DFT results

Task: estimate the r2SCAN meta-GGA result for rhombohedral Ca1 Hf1 O3 in R-3, no. 148 (remark: without LO-TO splitting).
Answer: top optical phonon 666 cm⁻¹

Task: estimate the DFT (PBEsol) result for hexagonal Ag1 Si1 Zr1 in P-6m2, no. 187 (remark: without LO-TO splitting).
Answer: top optical phonon 328 cm⁻¹